| compound | symmetry | functional | unscreened intraband plasma energy [eV] | lowest bare plasma energy over all polarisations [eV] | lowest bulk plasmon energy [eV] | localised surface plasmon Q factor (−ε_1/ε_2) for 633 nm light | α_s (opaque sample) [%] | daylight transmission at 10 nm thickness [%] |
|---|---|---|---|---|---|---|---|---|
| ordered In0.4Ga0.6 | R-3m, rhombohedral | DFT-r2SCAN | 8.39 | 7.72 | 12.33 | 2.5 | 10 | 10 |